First-principles data

Tm5RbTeS7 (Cm, no. 8), P-for-S substitution (PS) by r2SCAN+rVV10, against HSE06's band edges (remark: 4f levels left out) → dopant acceptor level above the VBM 0.08 eV, deepest defect energy level (above the VBM or below the CBM, whichever is closer) 0.08 eV
LaAs3O9 (C2221), (110) surface by r2SCAN → valence band maximum below the vacuum level 6.94 eV
M-TaNdO4 by r2SCAN → enthalpy of formation -3.50 eV/atom
CoTi3TaO10 (C2/m) by r2SCAN → density ρ 5.31 g/cm^3, formation energy ΔE_cp relative to the most competing phases 44 meV/atom, cohesive energy 6.57 eV/atom
Cu15O8 (R-3m), (10-11) surface, slab: large by RPBE (remark: relaxed again to a volume 10% larger than its try's) → E_ads of H2O (RPBE) -0.10 eV, E_ads of NH3 (RPBE) -0.62 eV, E_ads(H2O) − E_ads(NH3) (RPBE) 0.52 eV
AgCr2F7 (Imma), (101) surface by r2SCAN → CO adsorption energy with the functional used in this calculation -1.22 eV, bond length of adsorbed CO 1.134 Å
H2SiCO (Cmc21, no. 36) by an optimally tuned hybrid (PBE-based) → calculated E_g,dir − E_g,fund (OT hybrid functional) 0.00 eV, SR exact-exchange weight from optimal tuning 42.4 %, quadratic spread of the Wannier function used to tune the functional 1.43 Å²
KTi3Sb4Te (P6/mmm) by r2SCAN+rVV10 → magnetic moment 0.00 Bohr magnetons per atom
AgS2 (P21/c) by r2SCAN+rVV10 → magnetic moment 0.00 Bohr magnetons per atom
Ta5ZrC5(010) (C2/m, no. 12) by r2SCAN → E_surf 1.86 J m-2
Zn3BN3(20-21) (P63/mmc, no. 194) by r2SCAN (remark: may be polar) → E_surf 1.19 J m-2
MoCdSr2O6 (P21/c, no. 14) by r2SCAN → density ρ 5.86 g/cm^3, formation energy ΔE_cp relative to the most competing phases 4 meV/atom, cohesive energy 5.23 eV/atom